Computed values

| Compound | Case | Theory | pre-kick mean Se-W bond length to the surface [Å] | q_Bader of the kicked Se (before the kick) [e] | Mean Bader charge on the bonded W neighbors before the kick [e] |
|---|---|---|---|---|---|
| WSe2 monolayer | recoil ejection of Se from the surface, kick 50° from the outward normal at a random open azimuth to the Se atom, which has 3 Se-W bonds to the surface and is outermost, 1.51 nm² cell at 0 K | r2SCAN meta-GGA | 2.53 | -0.50 | 0.99 |